Simulation summary

Compound & Space group & System & Theory & Theoretical widest gap near the Fermi level [eV] & Theoretical gap between filled and empty levels [eV] \\
\hline
lanthanum yttrium oxide (LaYO₃) & Imma & Lu-for-La substitution, substituted fraction x = 1/6 & optPBE-vdW & 3.511 & 3.511 \\